First-principles data

Compound	Symmetry	Theory	ΔEf [eV/atom]
Nb3Ru4Cu	I4/mmm, No. 139	r2SCAN+SOC	-0.3
MgHg2Zn2Se5	I-4m2, No. 119	r2SCAN+rVV10	-0.7